Calculated properties

orthorhombic Ti5MnIr6 (#71), vanadium at the Ti position (next to 8 Ir), 1 in 10
functional: SevenNet-0 (machine-learned potential)
ΔE_sub: 0.94 eV

wurtzite-stannite MgCu2SiS4, Mo at the Si position, 1 in 4
functional: TM
remark: doubtful: it includes the strain energy of another functional's geometry
ΔE_sub: 1.92 eV

cinnabar (mercury(II) sulfide), Cr at the Hg position, 1 in 12
functional: LAK
remark: doubtful: it includes the strain energy of another functional's geometry
ΔE_sub: -0.77 eV

rhombohedral BaRh4O8 (#166), S at the O position (site 1 of 2), 1 in 16
functional: r2SCAN+rVV10
ΔE_sub: 0.74 eV

A15 V3Sn (Pm-3n), Sb substituting for Sn, 1 in 8
functional: PET-MAD-S 1.6 (machine-learned potential)
ΔE_sub: -0.63 eV

Ca2AgSi3 (Fmmm), Pd substituting for Ag, 1 in 4
functional: LDA
remark: doubtful: it includes the strain energy of another functional's geometry
ΔE_sub: -1.26 eV

NiAs-type titanium(II) selenide, Al at the Ti position, 1 in 18
functional: GGA-PBEsol
ΔE_sub: 2.60 eV

triclinic RuP3 (#2), Te at the P position (site 4 of 6), 1 in 36
functional: r2SCAN+D3(BJ)-ATM
ΔE_sub: 3.10 eV